amorphous In-Ga-O with In:Ga = 1:5, Ga atom (bonded to 4 O; 3.58 Å from the defect) at an O vacancy holding two H (charge 0; as two H on metals; the missing O was bonded to 1 In and 2 Ga; nearest metals Ga at 1.6 Å, Ga at 2.1 Å, In at 2.4 Å, Ga at 3.2 Å and Ga at 3.6 Å) / DFT (r2SCAN) (remark: not checked against measurements; a learned potential made the glass; with the core hole its sign may differ) / initial-state ΔBE(Ga 1s) vs. the Ga mean in the defect-free film -0.03 eV / defect-induced initial-state shift in the Ga 1s binding energy of the same atom 0.01 eV
polar orthorhombic HfO2 (space group Pca2_1), defect pair of tantalum on the hafnium site and nitrogen on the oxygen site, charge +1, spin 1/2, on the O site with 3 Hf at a mean 2.10 Å, about C1 symmetry, nucleus: Hf with 6 O at 2.03 to 2.24 Å and 1 N at 2.25 Å, 2.25 Å from the atom with the most spin / DD-PBE0 on HSE06 geometries (remark: the electron may be partly the host's own) / Voronoi spin population of the atom -0.006 electrons
17.7 O per nm² adsorbed on fully H-capped Ge(110) (one H on every topmost Ge), reaction 1/2 O2(g) → O(surface), A = 1.36 nm² per surface cell / r²SCAN+rVV10 (remark: this method missed its lab check on metals; a rebuilt layer, which a real surface needn't reach) / mean energy change of the reaction on going from zero to this coverage -2.75 eV / average ΔE of reaction over the coverage range from 8.8 per nm² to the present coverage -2.76 eV
amorphous Ga-Zn oxide (Ga:Zn = 2:1), O atom (bonded to 2 Ga and 1 Zn; 3.52 Å from the defect) at interstitial H (charge -1; as a hydroxyl; nearest metals Zn at 2.3 Å, Ga at 2.5 Å, Ga at 3.1 Å, Zn at 3.4 Å and Ga at 3.4 Å) / DFT (r2SCAN) (remark: not checked against measurements; a learned potential made the glass; metals trap two of the electrons; without the cell's charged background, about 0.2 eV higher per unit of positive charge; with the core hole its sign may differ) / initial-state ΔBE(O 1s) vs. the O mean in the defect-free film 0.10 eV / defect-induced initial-state shift in the O 1s binding energy of the same atom -0.05 eV
isolated Pt adatom on Mo(110) under 3% biaxial compressive strain / r²SCAN+rVV10 (remark: this method missed its lab check on metal adatoms) / adsorption energy relative to the free atom (negative = bound) -6.632 eV
(2×1)-reconstructed Si(100) surface with one H per dimer atom, of which 0.8 per nm² are then replaced with I, recoil ejection of SiI from the surface, 1.18 nm² cell, 0 K, initial velocity along the outward normal given to the whole SiI unit, which is anchored by 3 Si-Si bonds and whose Si sits 2.29 Å below the top atom / DFT (r2SCAN) (remark: Bader's method divides the host's own bonds unreliably) / QTAIM charge of the kicked Si atom prior to the kick 0.34 e / mean Bader charge ⟨q_Si⟩ of its bonding partners before the recoil 0.24 e
wurtzite GaN (space group P63mc), Fe on Ga's site next to P on N's site, charge -1, spin 2, about Cs symmetry, nucleus: Fe with 3 N at 1.99 to 2.07 Å and 1 P at 2.25 Å, part of the defect and with the most spin / DD-PBE0 on HSE06 geometries (remark: transition-metal guests' couplings missed their lab check; the orbital term is left out, and may be large) / A_iso(⁵⁷Fe) -11.5 MHz / axial component T of the ⁵⁷Fe hyperfine tensor (A∥ = a_iso + 2T) 5.43 MHz
amorphous SiOₓ with x = 1.5 (modelled as Si44O66), one triplet O2 molecule, at one cell's lowest site, centred 2.99 Å from the nearest atom of the undisturbed glass, closest contact O to O 2.93 Å, at rest / r²SCAN+rVV10 (remark: the glass is a bond-switching model; the search can miss sites where the gas takes an electron or reacts) / atoms-in-molecules (AIM) net molecular charge -0.02 e / on-molecule spin as a fraction of the free-molecule spin (S/S_free) 0.99 / molecular bond length d 1.224 Å / largest single-atom displacement of the glass network 0.04 Å / glass deformation energy E_def 0.00 eV
monoclinic Ga2O3, tantalum on the gallium site, charge +1, spin 1/2, on the Ga site with 6 O at a mean 2.00 Å, about Cs symmetry, nucleus: Ga with 4 O at 1.83 to 1.85 Å, 3.34 Å from the atom with the most spin, mean of 2 alike / DD-PBE0 on HSE06 geometries (remark: sensitive to the k-mesh; rough, as it's sensitive to the k-mesh; the isotropic part lacks core polarization) / isotropic hyperfine parameter a(⁶⁹Ga) 57.1 MHz / Ga-69 dipolar hyperfine constant A_dip (A∥ = A_iso + 2A_dip) 2.07 MHz
bare anatase TiO2 (001) slab, etch step F2(g) → F (on 1 O and 2 Ti) + F (on 1 Ti), with the surface's Ti-O parted (F2 breaking its F-F bond), A = 1.28 nm² per surface cell / r²SCAN+rVV10 (remark: not checked against measurements; no saddle was found; the surface is metastable, as it has a lower form) / transition-state energy relative to the initial state of the path 0.00 eV
(-111) HfF4 surface, reaction Hf* + 4 F* + 4 Si(CH3)3(OCH3)(g) → Hf vacancy + Hf(OCH3)4(g) + 4 SiF(CH3)3(g) at a top Hf atom (originally bonded to 6 F), A = 1.78 nm² per surface cell / RPBE//r²SCAN+rVV10 (remark: r2SCAN+rVV10 missed its lab check on which materials etch) / overall reaction energy per removed atom 0.80 eV
layered hexagonal (held flat) Zn0.67Mg0.33O with Se on 2.08% of the anion sites, stress-free, one quasi-random Zn32Mg16O47Se cell / DFT-PBEsol (remark: not checked against measurements) / total energy difference with respect to the wurtzite phase 75.2 meV per formula unit